Compound & Symmetry & System & Method & ⁶⁹Ga quadrupolar coupling constant C$_Q$ [MHz] & ∫(ρ↑ − ρ↓) dV over the atom's Voronoi cell [electrons] \\
\hline
wurtzite GaN & P63mc & interstitial Ti, charge +3, spin 1/2, about Cs symmetry, nucleus: Ga with 4 N at 1.93 to 2.05 Å, 4.2 Å from the atom with the most spin, mean of 2 alike & r2SCAN on HSE06 geometries & 26.2 & 0.001 \\